Calculated properties

- polar o-phase (Pca21) HfO₂ containing uncompensated O vacancies at a site concentration of 1.56%, (111) layer strained +2% along both in-plane axes, Hf₃₂O₆₃ cell, single ferroelectric domain, long axis labeled 1, polarized along axis 3 relative to the fluorite structure: r2SCAN+rVV10 (remark: not checked against measurements) C44 92 GPa, C55 79 GPa, C66 124 GPa
- Hf₀.₅Zr₀.₅O₂:Sb (Pca2₁, 6.25% cation-site substitution, 1.56% of O sites vacant for charge balance), σ = 0, Hf₁₅Zr₁₅Sb₂O₆₃ SQS (one configuration), monodomain, direction 1 = longest axis, direction 3 = +P defined from the fluorite structure: HSE (remark: not checked against measurements) C44 89 GPa, C55 80 GPa, C66 114 GPa
- ZrO₂:(Al,Ta) in the polar Pca2₁ phase, on 6.25% and 6.25% of cation sites respectively, σ = 0, Zr₂₈Al₂Ta₂O₆₄ SQS (one configuration), monodomain, direction 1 = longest axis, direction 3 = +P defined from the fluorite structure: HSE (remark: not checked against measurements) C44 83 GPa, C55 57 GPa, C66 103 GPa
- polar o-HfO₂ with 6.25% of the cations replaced by Ce, (111) film, -1% biaxial strain, Hf₃₀Ce₂O₆₄ SQS cell, single domain, axis 1 = long axis, axis 3 ∥ P (fluorite reference): GGA-PBEsol (remark: not checked against measurements) C44 89 GPa, C55 91 GPa, C66 130 GPa
- polar o-Hf₀.₅Zr₀.₅O₂ with 6.25% of the cations replaced by Ti, (111) film, 0% biaxial strain, Hf₁₅Zr₁₅Ti₂O₆₄ SQS cell, single domain, axis 1 = long axis, axis 3 ∥ P (fluorite reference): r²SCAN (remark: not checked against measurements) C44 87 GPa, C55 74 GPa, C66 121 GPa
- ZrO₂ in the polar orthorhombic Pca2_1 phase, monodomain (101) film at a biaxial strain of +1%, Voigt axes set with 1 on the long axis and 3 on the polarization vector counted from the fluorite structure: DFT-LDA (remark: not checked against measurements) C44 83 GPa, C55 87 GPa, C66 124 GPa
- polar orthorhombic (Pca21) Hf0.5Zr0.5O2, (001) film at -3% biaxial strain, one quasi-random Hf16Zr16O64 cell, single domain, axis 1 the long one and 3 along the polarization as counted from fluorite: DFT-LDA (remark: not checked against measurements) C44 95 GPa, C55 113 GPa, C66 163 GPa
- polar o-Hf₀.₅Zr₀.₅O₂ with 9.38% of the cations replaced by Ti, σ = 0, Zr₁₅Hf₁₄Ti₃O₆₄ SQS (one configuration), monodomain, direction 1 = longest axis, direction 3 = +P defined from the fluorite structure: r2SCAN+rVV10 (remark: not checked against measurements) C44 86 GPa, C55 78 GPa, C66 123 GPa
- ZrO₂:(Lu,Ta) in the polar Pca2₁ phase, on 6.25% and 6.25% of cation sites respectively, σ = 0, Zr₂₈Lu₂Ta₂O₆₄ SQS (one configuration), monodomain, direction 1 = longest axis, direction 3 = +P defined from the fluorite structure: HSE (remark: not checked against measurements) C44 88 GPa, C55 81 GPa, C66 120 GPa
- orthorhombic Pca2₁ HfO₂ with Ce on 12.5% of cation sites, the dopants ordered in consecutive neighbouring cation planes perpendicular to the polar phase's b axis, fully relaxed (zero stress), Hf₂₈Ce₄O₆₄ supercell, single ferroelectric domain, Voigt axes 1 ∥ long lattice vector and 3 ∥ P counted from fluorite: HSE (remark: not checked against measurements) C44 89 GPa, C55 80 GPa, C66 118 GPa
- polar orthorhombic (Pca21) ZrO2 with La on 12.5% of the cation sites, Ce on 6.25% of the cation sites and compensating vacancies on 3.12% of the O sites, stress-free, one quasi-random Zr26La4Ce2O62 cell, single domain, axis 1 the long one and 3 along the polarization as counted from fluorite: GGA-PBEsol (remark: not checked against measurements; the polar phase is strongly distorted) C44 65 GPa, C55 56 GPa, C66 76 GPa
- Gd,Si-codoped polar orthorhombic (Pca2_1) ZrO₂ with Gd on 12.5% and Si on 6.25% of the cation sites and compensating vacancies on 3.12% of the O sites, σ = 0, Zr₂₆Gd₄Si₂O₆₂ SQS (one configuration), monodomain, direction 1 = longest axis, direction 3 = +P defined from the fluorite structure: HSE (remark: not checked against measurements; the polar phase is strongly distorted) C44 59 GPa, C55 54 GPa, C66 82 GPa